At the DFT (LDA) level, Xe (P63/mmc) shows a hole eff. mass (directional harmonic avg.) of 1.117 m_0.